Relaxed structures from a DFT study of Si on Hf's site near the interface of amorphous HfO2 on amorphous InGaZn4O7

They can include metastable forms and reference structures, such as a clean host or a free molecule. Learned potentials proposed many of the starting structures, and made any amorphous part.

A periodic cell (Ga22Hf79In22O314SiZn88), relaxed in HSE06:
526
Lattice="11 11 0 -11 11 0 0 0 26.5684" pbc="T T T"
O -6.607 8.568 0.137
O 4.398 8.582 0.123
O 2.936 6.482 0.637
O -0.035 7.117 0.558
O -0.08 18.1 0.56
O 2.919 17.454 0.666
In 1.545 2.531 0.771
In 1.484 13.496 0.819
O -4.231 8.945 0.942
O 6.764 8.951 0.925
O -1.279 9.487 0.892
O -1.282 20.504 0.886
Zn 0.168 10.777 1.041
Zn 0.166 21.8 1.044
Zn -3.655 7.081 1.123
Zn -3.651 18.091 1.117
O -4.838 5.528 1.321
O -4.835 16.541 1.31
O 1.33 4.469 1.399
Zn 2.865 8.355 1.438
Zn -5.07 12.768 1.417
Zn 5.889 12.764 1.425
Zn -8.145 8.356 1.452
O 1.867 9.949 1.49
O -9.146 9.953 1.492
O -5.818 10.955 1.533
O 5.156 10.953 1.5
O 1.271 15.445 1.465
In -3.007 10.485 1.59
In 7.978 10.491 1.57
O -0.1 1.606 1.969
Zn 4.427 6.051 1.962
O -0.121 12.576 2.003
Zn 4.421 17.027 1.983
Zn -7.673 11.053 2.139
Zn -0.823 7.92 2.186
Zn 3.319 11.057 2.165
O 7.838 12.43 2.236
Zn -0.831 18.932 2.195
O -3.156 12.413 2.292
O -8.34 12.873 2.402
Zn -5.464 9.133 2.542
Zn 5.534 9.142 2.518
O 2.636 12.87 2.453
O -5.548 14.199 2.594
O 5.404 14.213 2.575
Ga -1.676 2.355 2.72
O -2.103 4.114 2.671
Zn -4.082 4.347 2.707
O -2.09 15.121 2.688
Zn -4.066 15.376 2.699
O -2.561 7.237 2.785
Ga -1.68 13.36 2.754
O -2.566 18.24 2.791
O -6.782 7.8 2.883
O 4.225 7.808 2.892
Zn 1.501 5.176 3.146
Zn 1.485 16.16 3.204
O 3.481 5.407 3.578
O 0.138 6.499 3.642
O -3.954 9.951 3.587
O 7.053 9.959 3.576
O 3.463 16.409 3.615
Zn 1.006 1.84 3.664
Zn 1 12.852 3.701
In -7.241 14.214 3.692
In 3.751 14.2 3.733
O 0.13 17.494 3.673
O -0.732 9.165 3.926
O -0.729 20.16 3.921
O -7.018 10.585 4.006
O 3.987 10.601 4.022
In -1.954 5.696 4.109
In -1.948 16.709 4.132
O 1.738 3.522 4.36
Zn -2.774 8.679 4.436
Zn -5.225 11.245 4.389
Zn 5.789 11.196 4.434
O 1.746 14.523 4.439
O -1.028 1.871 4.46
Zn 8.225 8.692 4.455
O -1.017 12.889 4.49
O -3.903 4.876 4.621
Ga 3.606 7.02 4.634
O 2.199 8.37 4.598
O -3.899 15.896 4.618
Ga 3.607 18.036 4.622
O 2.188 19.355 4.593
Zn 10.159 10.941 4.717
Zn -0.844 10.952 4.706
Ga 0.422 7.942 4.762
Ga 0.406 18.943 4.787
O -5.985 13.09 5.026
O 5.045 13.07 5.033
O -9.721 11.312 5.081
O 1.281 11.313 5.088
Ga -8.262 10.035 5.17
Ga 2.745 10.043 5.183
Zn -4.622 14.373 5.48
Zn 6.387 14.364 5.511
O -2.711 7.189 5.66
O -5.942 7.398 5.693
O 5.048 7.403 5.736
O -2.721 18.206 5.686
Zn 1.051 4.678 5.826
O -0.951 4.957 5.833
Zn 1.051 15.697 5.905
O -0.953 15.977 5.871
Zn -1.422 3.052 6.063
Zn -4.473 6.15 6.084
O 2.395 6.08 6.131
O -2.111 10.439 6.08
O 8.912 10.405 6.095
Zn -1.423 14.075 6.088
Zn -4.474 17.156 6.081
O 2.395 17.106 6.247
O 6.015 10.82 6.431
O -4.992 10.884 6.383
Ga 1.191 1.353 6.639
O 0.102 7.937 6.571
Ga 1.189 12.362 6.637
O 0.087 18.941 6.59
Zn -5.635 9.005 6.736
O -3.22 13.447 6.714
O 7.79 13.411 6.717
Zn 4.676 12.309 6.756
Zn -6.322 12.359 6.772
O 0.487 3.009 6.87
Zn 5.311 8.952 6.886
O -7.7 9.507 6.883
O 3.292 9.531 6.908
Ga -3.311 11.545 6.921
Ga 7.708 11.502 6.939
O 0.471 14.007 6.918
O -5.636 15.514 6.86
O 5.369 15.523 6.893
In -1.537 6.561 7.303
Zn -0.823 9.586 7.306
In -1.55 17.593 7.348
Zn 3.707 5.324 7.412
O -8.141 12.133 7.381
O 2.856 12.146 7.384
Zn -0.802 20.588 7.39
Zn 1.986 7.702 7.508
Zn 3.714 16.32 7.478
Zn 1.987 18.693 7.556
O 0.094 0.341 7.72
O 0.107 11.309 7.695
O -3.366 5.545 7.986
O -3.415 16.62 8.018
O -4.65 8.368 8.337
In -4.441 14.747 8.44
In 6.577 14.681 8.447
Ga -8.314 10.487 8.469
Ga 2.659 10.511 8.495
O 5.24 13.043 8.476
O -5.759 13.082 8.508
O 6.183 8.393 8.634
Zn 0.671 3.929 8.654
O -0.335 5.586 8.716
O 3.43 6.881 8.656
O -1.648 8.419 8.682
O -3.289 11.309 8.731
O 7.754 11.258 8.742
Zn 0.634 14.909 8.712
O -0.332 16.587 8.738
O 3.486 17.931 8.839
O -1.627 19.428 8.76
O 1.447 20.146 8.828
O 2.622 4.181 8.883
O 1.471 9.133 8.851
O 2.606 15.181 8.874
Zn -7.676 13.4 9.234
Zn 3.335 13.397 9.201
Zn -6.343 8.372 9.435
Ga 0.248 11.945 9.429
Ga 0.275 0.964 9.456
Zn 5.776 11.522 9.506
In -4.216 6.45 9.639
Zn 4.414 8.34 9.625
O -6.771 10.28 9.58
Zn -5.233 11.577 9.576
O 4.174 10.303 9.656
In -4.269 17.531 9.7
O -0.197 2.659 9.809
In -3.32 9.38 9.764
O -8.911 11.81 9.817
O 2.045 11.85 9.814
O -0.348 13.608 9.787
In 7.742 9.373 9.898
O 5.356 15.926 10.025
O -5.671 15.981 10.014
In -0.144 8.933 10.173
In -0.038 20.014 10.329
In 3.279 5.618 10.376
O -0.866 10.883 10.37
Zn -2.748 12.424 10.415
O 7.365 14.143 10.396
O -3.632 14.2 10.416
In 3.317 16.541 10.425
Ga -0.71 5.91 10.463
O 10.158 10.974 10.473
Zn 8.284 12.36 10.451
Ga -0.702 16.965 10.474
O -4.913 8.002 10.829
O -2.55 6.048 10.909
O -2.53 17.145 10.892
O 0.509 7.181 10.975
O 6.854 11.017 11.026
O 4.067 13.175 11.04
O 0.576 18.159 11.024
O -4.075 11.016 11.061
O -6.915 13.162 11.069
O 3.762 7.539 11.312
O 6.439 7.887 11.262
O -2.075 8.881 11.443
Zn 5.603 14.375 11.403
Zn -5.425 14.452 11.359
In -7.608 11.047 11.516
O -1.907 19.916 11.495
In 3.389 11.072 11.561
Zn -2.464 4.138 11.723
O -0.473 4.599 11.734
Zn -0.248 13.667 11.735
Zn -2.595 15.352 11.702
O -0.583 15.587 11.728
Zn -0.092 2.665 11.765
O -9.306 9.849 11.904
Zn 2.044 8.072 12.034
O 1.663 9.969 12.006
O 2.282 15.678 12.031
O 3.747 17.933 12.065
Zn 2.089 18.993 12.12
O -1.853 1.881 12.2
O 2.491 4.81 12.156
Zn -1.545 10.631 12.21
O -1.913 12.622 12.273
Zn 9.449 10.651 12.379
Zn 2.696 13.769 12.358
Zn -2.671 7.376 12.488
Ga -5.794 7.971 12.544
Zn -8.153 13.827 12.459
Zn -2.766 18.512 12.511
O -6.232 9.759 12.563
Ga 5.158 8.029 12.675
O 4.784 9.86 12.884
Zn -4.567 10.78 12.911
Zn 6.36 11.009 12.891
O 1.142 1.938 13.022
O 0.988 12.941 12.979
Zn 0.691 5.444 13.062
O -5.795 15.095 13.141
Zn 0.572 16.475 13.05
O 5.11 15.201 13.165
O -4.406 7.093 13.397
O 3.662 12.132 13.429
O -7.253 11.928 13.464
O 1.325 7.215 13.609
O 6.437 12.938 13.581
O -2.813 15.128 13.645
Zn 3.449 16.27 13.585
O -2.764 4.088 13.68
Zn -9.769 10.945 13.689
Zn 1.089 10.901 13.687
O 1.463 18.121 13.728
Zn 3.641 5.209 13.826
O 6.756 7.967 13.828
O 8.05 10.917 13.754
O -4.415 12.595 13.766
Ga 8.278 13.127 13.836
Ga -2.703 13.279 13.836
O -1.458 17.694 13.841
Zn -4.427 5.153 13.924
O -1.508 6.704 13.906
O -0.8 10.039 13.88
O -0.494 20.99 13.947
O 4.125 7.158 13.976
Zn -0.307 8.163 14.237
O -3.808 9.654 14.333
Zn -0.21 19.11 14.308
O 2.905 14.359 14.376
Zn -4.55 15.776 14.416
O 3.07 3.254 14.478
Zn -6.843 10.25 14.584
Zn 4.041 10.602 14.649
Hf 4.787 13.48 14.59
O 0.026 4.351 14.657
O -6.415 8.213 14.706
Hf -6.139 13.173 14.698
O -0.042 15.335 14.683
O 2.372 9.724 14.896
O -8.725 9.77 14.924
Hf 1.138 13.721 14.973
Hf 1.222 2.772 15.074
Hf 2.54 7.613 15.246
O -1.673 12.616 15.207
O -1.562 1.771 15.282
Hf -1.696 5.255 15.301
Hf -1.689 16.321 15.324
Si 7.048 7.806 15.424
Hf -2.219 10.386 15.422
Hf 9.076 10.503 15.437
Hf 2.627 18.735 15.377
Hf -4.445 7.908 15.511
O 1.055 11.834 15.528
O 3.128 16.795 15.498
O -3.735 5.963 15.611
O -3.75 17.165 15.617
O 2.729 5.697 15.728
O -9.963 11.912 15.664
O 8.454 8.567 15.761
O -5.432 14.688 15.845
O 4.923 11.862 15.921
O 0.637 8.02 16.017
O -2.495 8.426 16.139
O -6.195 11.678 16.057
O 5.083 14.847 16.078
O 0.707 18.836 16.114
O -2.793 14.924 16.323
O -2.804 3.924 16.43
O 5.934 8.445 16.409
O -3.405 11.499 16.641
O 7.724 11.467 16.615
O -0.697 10.065 16.661
Hf 1.379 10.206 16.792
O 1.86 14.281 16.821
O -0.567 20.922 16.808
O 1.829 3.313 16.923
Hf -9.536 10.293 16.899
O 3.039 8.588 17.046
O -1.148 6.06 17.11
O -5.603 6.575 17.054
O -8.002 8.752 17.136
O -5.082 9.104 17.061
O -1.242 17.084 17.115
Hf -2.164 2.202 17.244
O 5.017 6.064 17.225
Hf -2.229 13.168 17.216
Hf 3.364 15.659 17.171
Hf -4.441 4.824 17.372
Hf -0.86 8.042 17.416
Hf 3.218 4.849 17.482
Hf -4.487 15.622 17.486
Hf -5.13 11.065 17.727
Hf 5.985 11.596 17.677
Hf -0.569 18.922 17.655
Hf 4.692 7.918 17.91
O 1.94 11.648 18.034
O -0.712 14.521 18.043
O -0.713 3.548 18.098
Hf -6.505 7.934 18.211
O -9.001 11.697 18.162
O 7.073 13.558 18.204
O -0.892 12.055 18.333
O -0.858 1.037 18.35
O -3.744 13.801 18.372
O -6.218 14.926 18.424
O 2.971 17.24 18.403
Hf 0.916 2.284 18.548
O 0.558 9.199 18.511
Hf 0.917 13.256 18.501
O 4.869 15.268 18.547
O 4.978 10.015 18.571
O 0.769 20.159 18.679
O -3.309 5.833 18.767
O 2.881 6.303 18.751
O -3.36 16.802 18.783
O -2.123 19.615 18.89
O -2.126 8.619 18.971
O -6.299 9.875 19.01
O -3.569 11.181 19.125
O 7.43 11.205 19.133
Hf -1.417 5.164 19.195
O 5.029 12.559 19.224
O 2.29 14.792 19.234
Hf -1.459 16.085 19.186
O 0.194 17.645 19.212
O 2.26 3.809 19.336
O -5.863 12.438 19.311
O 0.213 6.729 19.427
Hf -1.697 10.61 19.579
Hf 9.279 10.606 19.593
O 5.612 7.51 19.757
O -5.365 7.415 19.873
Hf 4.142 14.236 20.14
Hf 1.811 16.646 20.121
Hf -6.83 14.19 20.178
O -2.383 3.557 20.256
Hf 1.731 5.578 20.348
Hf -3.33 7.667 20.316
Hf 7.669 7.668 20.251
Hf 1.033 8.682 20.346
Hf 4.363 10.863 20.358
Hf -3.799 12.951 20.386
Hf 7.173 12.96 20.37
O -2.326 14.579 20.39
O 0.568 1.999 20.544
O 2.428 10.192 20.482
O 0.661 12.929 20.496
Hf -6.609 10.963 20.627
Hf 1.184 19.887 20.559
O -8.573 10.407 20.692
O -0.069 15.636 20.75
O 2.721 18.535 20.732
O -0.164 4.63 20.833
O -2.012 12.084 20.889
O 8.938 12.094 20.901
O -2.043 17.368 20.939
O -2.093 6.341 21.009
O -0.131 10.249 20.984
O -0.175 21.344 21.029
O 2.53 7.479 21.092
O 3.346 12.538 21.117
O -5.087 14.426 21.11
O 5.873 14.406 21.127
O -7.64 12.68 21.229
O 3.531 15.96 21.237
O -2.661 9.481 21.312
O 8.319 9.482 21.257
O 3.513 4.872 21.371
O 6.066 11.498 21.407
O -4.835 11.502 21.532
Hf -1.063 2.748 21.572
Hf 4.686 7.29 21.64
Hf -0.933 13.698 21.552
Hf -6.306 7.348 21.711
O 4.731 9.377 21.718
Hf 1.619 11.619 21.802
O -6.264 9.398 21.927
Hf -9.433 11.832 21.907
O -0.058 7.884 22.071
O 6.699 7.944 22.129
O -0.06 18.915 22.063
O -4.278 7.931 22.193
O 1.368 16.871 22.346
O 1.327 5.717 22.485
Hf -0.82 16.854 22.476
O 5.791 5.843 22.591
Hf -0.866 5.895 22.589
O 7.827 13.532 22.638
O -5.267 5.854 22.677
Hf -4.368 9.973 22.741
Hf 6.559 9.998 22.656
O -3.199 13.483 22.681
Hf -1.067 9.792 22.844
O 1.589 2.979 22.861
O -0.129 12.092 22.909
O 1.715 14.187 22.921
Hf -1.102 20.845 22.86
O -0.198 1.057 23.022
O -9.487 9.642 22.975
O 1.532 9.689 22.964
Hf -4.472 15.032 23.008
Hf 6.492 15.041 23
O -0.715 14.885 23.194
Hf 2.905 15.624 23.179
O -0.779 3.884 23.255
Hf 2.823 4.396 23.272
Hf 1.655 7.624 23.336
O 3.705 7.358 23.403
O 3.556 18.236 23.392
O -2.759 5.44 23.517
O 8.249 10.851 23.515
O -2.721 16.447 23.474
Hf 1.512 18.63 23.481
O -2.684 10.812 23.584
O -6.389 14.394 23.628
O 4.584 14.444 23.626
O -8.46 11.821 23.741
O 2.382 11.92 23.744
O -2.119 8.174 23.764
O -2.157 19.245 23.777
Hf -3.904 7.051 24.14
Hf -3.892 18.064 24.073
O 5.711 11.58 24.213
O -5.264 11.551 24.287
Hf 0.388 2.438 24.527
O 0.003 6.713 24.505
O -4.903 8.869 24.529
O 6.063 8.885 24.469
Hf 0.532 13.415 24.468
O -0.065 17.696 24.504
Hf -3.225 12.447 24.648
Hf 7.7 12.439 24.636
O 2.499 5.658 24.835
O -0.253 9.688 24.77
Hf 4.044 12.824 24.84
O -0.24 20.677 24.777
Hf -6.892 12.777 24.868
Zn -1.866 15.088 24.901
O 2.41 16.66 24.873
Zn -1.936 4.105 24.967
Hf -9.162 10.393 24.976
Hf 1.818 10.375 24.966
O -3.825 14.512 24.997
O 7.125 14.51 24.973
O -1.445 13.047 25.091
O -1.535 2.063 25.184
O 5.616 6.069 25.22
O 2.152 8.37 25.196
O -5.421 6.082 25.275
O 2.15 19.398 25.271
O 2.364 2.942 25.389
Hf 3.935 7.133 25.457
O 2.383 13.884 25.539
Hf 3.881 18.117 25.495
Hf -1.125 8.081 25.645
O -0.052 4.111 25.745
O 3.651 10.973 25.735
O -0.02 15.066 25.728
Hf -1.169 19.092 25.657
O -7.349 10.986 25.834
O -2.802 7.001 25.929
O -2.835 18.015 25.905
O 0.853 0.898 26.02
O 0.842 11.856 26.033
Hf -5.435 10.138 26.109
Hf 5.547 10.143 26.059
O 7.273 11.33 26.287
O -3.712 11.363 26.332
Zn -5.099 15.371 26.277
Zn 5.864 15.355 26.29
Hf 1.09 5.668 26.355
O -5.955 13.597 26.411
O 5.066 13.558 26.377
Hf 1.047 16.618 26.416
